Calculated properties

rev-vdW-DF2//r2SCAN+rVV10 run on bare W(110), reaction CH3O3S* → CH3O2S* + O* at a full inhibitor layer of methanesulfonic acid (bound by MeSO3H → CH3SO3* + ½ H2; 6.1 per nm²), 1.48 nm² cell (remark: r2SCAN+rVV10 missed its lab check on layers' densities and losses; the products may lie far above their lowest places) finished: reaction energy (to the adsorbed products) = -1.01 eV
HSE06 on r2SCAN geometries run on amorphous 2:1:1 indium-gallium-zinc oxide, Ga atom (bonded to 4 O at 1.82 to 1.89 Å), no defects, quench #4 (remark: such values missed their lab check; a learned potential made the glass) finished: quadrupole coupling C_Q of ⁷¹Ga = 8.9 MHz